Calculated properties

At the MACE-MPA-0 (machine-learned potential) level, ScNi5 in Cmmm shows a bulk modulus of 152 GPa.
According to SevenNet-0 (machine-learned potential), LaCrSi2 in Cmcm (remark: not the ground state) has a bulk modulus of 91 GPa.
At the GGA-PBEsol level, Hf2Ta3VC4 in C2 (remark: doubtful: it relaxed to a cell whose proportions differ from the given one's by over 8%) shows a bulk modulus of 222 GPa.
According to Stillinger-Weber (force field), CdHg3Zn2Se6 in Cm has a bulk modulus of 57 GPa.
According to GGA-PBEsol, MgTi2Zr in P4mm has a bulk modulus of 81 GPa.
According to GGA-PBEsol, ordered LiInTe0.5Se1.5 in C2 has a bulk modulus of 31 GPa.
At the GGA-PBEsol level, Sc2Zn3Al in Cm shows a bulk modulus of 86 GPa.
At the PET-OMat-S (machine-learned potential) level, AgCu3Pt2 in P3m1 shows a bulk modulus of 163 GPa.
According to PET-OMAD-S (machine-learned potential), Sr2AuSb in Fm-3m has a bulk modulus of 42 GPa.
At the MACE-MPA-0 (machine-learned potential) level, NaCa2InBr6 in R3 shows a bulk modulus of 20 GPa.
At the MACE-MPA-0 (machine-learned potential) level, LiLuSTe in P3m1 shows a bulk modulus of 40 GPa.
At the GGA-PBEsol level, Nb4AlC2P in P-6m2 shows a bulk modulus of 203 GPa.
According to GGA-PBEsol, LuTlSSe in P-6m2 has a bulk modulus of 50 GPa.
At the SevenNet-0 (machine-learned potential) level, CsCO3 in R-3c shows a bulk modulus of 13 GPa.
According to r2SCAN meta-GGA, NiNb2O6 in C2/m has a bulk modulus of 122 GPa.
According to PET-OMAD-S (machine-learned potential), Ta2GaSi in R3m (remark: doubtful: it relaxed to a cell whose proportions differ from the given one's by over 8%) has a bulk modulus of 155 GPa.
According to GGA-PBEsol, TaRe3 in P4/nmm has a bulk modulus of 336 GPa.
According to r2SCAN meta-GGA, LaYV2O8 in I-4m2 has a bulk modulus of 126 GPa.
At the PET-OMAD-S (machine-learned potential) level, VPtAl2 in P4/mmm shows a bulk modulus of 167 GPa.
According to GGA-PBEsol, SrAu5 in F-43m has a bulk modulus of 115 GPa.
At the rVV10 level, Sc2Se2Te in R-3m shows a bulk modulus of 35 GPa.
According to GGA-PBEsol, CsIn2 in Imma has a bulk modulus of 21 GPa.
At the GGA-PBEsol level, TiPtAl2 in P4/mmm shows a bulk modulus of 160 GPa.
According to GGA-PBEsol, BaMgAg2Al2 in P-3m1 has a bulk modulus of 53 GPa.